Computed values

1. one Xe atom on free-standing graphene with a six-atom hole (one ring) whose 6 rim atoms are replaced by O: rev-vdW-DF2 on r2SCAN+rVV10 geometries (remark: r2SCAN+rVV10 missed its lab check on the few such cases measured; partly strain, at r2SCAN+rVV10's lattice constant) energy of the penetration transition state with respect to the free gas 1.49 eV, energy difference between the permeation transition state and the physisorbed state 1.67 eV
2. InGaZnO4 (amorphous), O atom (bonded to 2 In and 1 Ga; 3.46 Å from the defect) at an O vacancy (charge +2; the missing O was bonded to 2 In and 1 Ga; nearest metals Ga at 2.1 Å, In at 2.5 Å, In at 2.5 Å, Ga at 2.6 Å and Ga at 3.3 Å): r²SCAN (remark: not checked against measurements; a learned potential made the glass; without the cell's charged background, about 0.2 eV higher per unit of positive charge; with the core hole its sign may differ) initial-state oxygen 1s core-electron binding energy minus its mean value in the film without defects 0.27 eV, ΔEB(O 1s, initial state) with respect to the same site in the defect-free cell 0.33 eV
3. Si(100)(2×1)-Cl, one Cl atop each dimer atom, etch step (*Ge)SiCl3 + Cl(g) → *Ge• + SiCl4(g) (Cl• breaking the last Si-Ge back bond, from the Si side; once the site has reacted with 2 Cl2; Ge in place of two of the site's Si neighbours), in-plane supercell area: 1.18 nm2: r2SCAN+rVV10 (remark: includes the strain of a crowded layer) zero-point energy correction to the activation barrier, relative to the adsorbed state -0.01 eV
4. Al (No. 225), cadmium on a lattice site (Cd(Al)): GGA-PBEsol (remark: this method missed its lab check) V_rel 6.0 Å^3, rate of change of formation energy with (111) in-plane biaxial tensile strain -35 meV/%, slope of defect formation energy vs. axial tensile strain, uniaxial stress in the [100] direction -9 meV/%
5. Al1 N1 (No. 186), ordered alloy with Mg substituting for 1 of 8 Al atoms, WZ structure, P3m1 Al7MgN8 cell, charge state q = 0, tension ∥ [0001], other σij = 0: r²SCAN d(Al–N) of the most stretched bond at tensile strain ε = 0% 1.915 Å, d(Al–N) of the most stretched bond at tensile strain ε = 1% 1.926 Å, d(Al–N) of the most stretched bond at tensile strain ε = 2.5% 1.944 Å, d(Al–N) of the most stretched bond at tensile strain ε = 5% 1.980 Å, d(Al–N) of the most stretched bond at tensile strain ε = 7.5% 2.028 Å, d(Al–N) of the most stretched bond at tensile strain ε = 10% 2.091 Å
6. beta-Si3N4, oxygen interstitial defect (O(i)), charge -1, spin 1/2, about Cs symmetry, nucleus: N with 3 Si at 1.73 to 1.74 Å, 2.94 Å from the atom with the most spin, mean of 2 alike: r2SCAN on HSE06 geometries (remark: this charge is never the stable one; in a test radical the isotropic part was over 25% off the all-electron value) ¹⁴N Fermi contact hyperfine constant -1.09 MHz, dipolar hyperfine coupling T of ¹⁴N (A∥ = A_iso + 2T) 0.18 MHz
7. aqueous reaction SiF3(OSiF3) + H2O → SiF3(OH) + SiF3(OH), 1 mol dm⁻³ in pure water, undissociated forms, no explicit solvent: r2SCAN-D4/SMD//B3LYP-D4 (remark: checked against only a few measurements) reaction Gibbs energy ΔrG at 25 °C -14.8 kJ mol⁻¹
8. bare NiAl(110), surface Al atom (bonded to 6 Ni and Al, and to N of the adsorbate; 0.3 Å above the adsorbate-free surface's top heavy atom; one of 2 alike) beside intact adsorbed Sn(NMe2)4, coverage 1.08 per nm²: RPBE ΔSCF on r2SCAN+rVV10 geometries (remark: its lab check passed, but had no case like this; partly dissociated, with a bond stretched by over 18%) Al 2p3/2 CLS relative to the substrate component 0.22 eV